DFT results

r2SCAN+U gives francium lithium cerium chloride (Fr2LiCeCl6) (No. 225) a maximum chlorine nuclear quadrupole resonance (NQR) frequency of 3.22 MHz. r2SCAN+rVV10 predicts that C10H10N12NiO2 (P21/c) has an electron effective mass at 9° from c* of 2.0 m_0, an effective electron mass in the b direction of 4.5 m_0 and an electron effective mass along a direction 9° from [100] of 6.2 m_0. r2SCAN+rVV10 gives C3H7N11O2 (Cc) an electron density-of-states effective mass of 14 m_0, a NC (300 K) of 1.4e+21 per cm³, an energy distance from the lowest conduction band to the next of 0.00 eV, an effective mass (holes) of 7.0 m_0, a mh* (DOS) of 6.9 m_0 and an effective valence band density of states (300 K) of 4.5e+20 per cm³. r²SCAN gives strontium indium silicide (Sr5In5Si) (No. 187) an average Bader volume of Sr of 23.6 Å^3, an average Bader volume of In of 34.3 Å^3 and an average Bader volume of Si of 61.4 Å^3.